r²SCAN+rVV10 gives tetragonal iron(III) niobate (space group I4_1md) a ρ_calc of 5.35 g/cm3, an E_compound − E_competing phases of 31 meV atom⁻¹ and a cohesive energy of 6.25 eV/atom.